Calculations on a Zn atom (neighbours O at 1.89, 1.96 and 2.11 Å; H at 1.59 Å; nearest metal Ga at 2.92 Å; 1.59 Å from the defect) at interstitial H (charge -1; as H on metal; nearest metals Zn at 1.6 Å, In at 1.9 Å, Zn at 2.6 Å, Ga at 3.0 Å and In at 3.3 Å) in amorphous InGaZnO4 with HSE06 ΔSCF on r2SCAN geometries (remark: not checked against measurements; a learned potential made the glass; usually not the lowest form at this charge; without the cell's charged background, about 0.2 eV higher per unit of positive charge) yield a zinc 2p core-level binding energy minus its mean value in the film without defects of -0.02 eV.

Calculations on a Zn atom (with a share of the trapped electrons; neighbours O at 1.95, 1.98 and 2.10 Å; nearest metal Zn at 2.51 Å; 1.63 Å from the defect) at an O vacancy (charge 0; the missing O was bonded to 2 In and 2 Zn; nearest metals Zn at 1.6 Å, In at 2.0 Å, Zn at 2.2 Å, In at 2.6 Å and Zn at 2.7 Å) in amorphous In-Zn mixed oxide with a molar In-to-Zn ratio of 1:3 with r2SCAN ΔSCF (remark: not checked against measurements; a learned potential made the glass; it may ionize in a larger cell) yield a zinc 2p core-level binding energy minus its mean value in the film without defects of -0.17 eV.

Calculations on a Zn atom (neighbours O at 1.94, 1.94, 2.00 and 2.00 Å; nearest metal Ga at 3.02 Å) in amorphous In-Ga-Zn oxide (In:Ga:Zn = 2:1:1) (defect-free, quenched sample 1) with LAK ΔSCF on r2SCAN geometries (remark: not checked against measurements; a learned potential made the glass) yield a zinc 2p core-level binding energy minus its mean value in the film without defects of -0.46 eV.

Calculations on the S(O)-H(i) complex in zinc(II) oxide (ZnO) (charge +1, atom: Zn with 3 O at 1.88 to 2.39 Å, 1 S at 2.22 Å and 2 Zn at 2.71 to 2.72 Å, 2.2 Å from the defect) with HSE06 ΔSCF on r2SCAN geometries (remark: such values missed their lab check, which had only other elements) yield a Zn 2p core-level shift relative to the perfect crystal of 1.35 eV.

With r2SCAN ΔSCF, we obtain for a Zn atom (neighbours O at 1.95, 1.99 and 2.01 Å; H at 1.63 Å; nearest metal Zn at 2.81 Å; 1.63 Å from the defect) at an O vacancy holding one H (charge -1; as H on metal; the missing O was bonded to 4 Zn; nearest metals Zn at 1.8 Å, Zn at 1.9 Å, Zn at 2.2 Å, Zn at 2.8 Å and Zn at 3.4 Å) in amorphous In-Zn mixed oxide with a molar In-to-Zn ratio of 1:5 (remark: not checked against measurements; a learned potential made the glass; it may ionize in a larger cell; metals trap two of the electrons, and in HSE06 such forms are almost never as stable as charge +1; without the cell's charged background, about 0.2 eV higher per unit of positive charge) a zinc 2p core-level binding energy minus its mean value in the film without defects of -0.11 eV.

Calculations on a Zn atom (with a share of the trapped electrons; neighbours O at 2.01, 2.15 and 2.22 Å; nearest metal Ga at 2.45 Å; 1.81 Å from the defect) at an O vacancy (charge 0; the missing O was bonded to 1 In, 1 Ga and 2 Zn; nearest metals Zn at 1.8 Å, Ga at 2.1 Å, In at 2.5 Å, Zn at 2.6 Å and Zn at 2.9 Å) in a-InGaZnO (In:Ga:Zn = 1:1:2) with r2SCAN ΔSCF (remark: not checked against measurements; a learned potential made the glass) yield a zinc 2p core-level binding energy minus its mean value in the film without defects of 0.28 eV.

With HSE06 ΔSCF on r2SCAN geometries, we obtain for a Zn atom (with a share of the trapped electrons; neighbours O at 2.00, 2.03 and 2.24 Å; nearest metal Zn at 2.64 Å; 1.71 Å from the defect) at an O vacancy (charge 0; the missing O was bonded to 1 In and 3 Zn; nearest metals Zn at 1.5 Å, Zn at 1.7 Å, Zn at 1.7 Å, Zn at 2.7 Å and In at 3.0 Å) in amorphous In-Zn oxide (In:Zn = 1:1) (remark: not checked against measurements; a learned potential made the glass; it may ionize in a larger cell; includes a lasting rearrangement of the glass) a zinc 2p core-level binding energy minus its mean value in the film without defects of -0.21 eV.